[DFT-r2SCAN] As dangling bond (backed by two Ga) with added H near the interface of Al2O3 on As-terminated GaAs(001), 0.7 Å into the GaAs from its upper (001) interface with Al₂O₃, arsenic-terminated (interface 1) (remark: one site in one model; a lower structure may be missing; not checked against measurements): binding energy (positive if bound) relative to interstitial H 7.3 Å into the GaAs (Fermi level at the VBM of GaAs) = 0.74 eV, binding energy (positive if bound) relative to interstitial H 7.3 Å into the GaAs (Fermi level at mid-gap of GaAs) = 1.59 eV, binding energy (positive if bound) relative to interstitial H 7.3 Å into the GaAs (Fermi level at the CBM of GaAs) = 1.46 eV